First-principles data

We ran vdW-DF2 on the (010) surface of YO2 [C2/m] (7.4 Å film) and found that its E_vac − E_CBM is 2.35 eV.
We ran HSE06 on a sheet of SrGe2P2 [R-3m] (1 layer) and found that its E_vac − E_CBM is 3.76 eV.
We ran HSE06 on a neutral oxygen interstitial defect (O_i) in hexagonal BaPdGa [No. 194] (24-atom cell) and found that its N(E) within ~0.4 eV of E_F is 0.572 states/eV per atom.
When rhombohedral Bi3Te4 [No. 166] is calculated with rVV10, the volume is 36.0 Å³ per atom.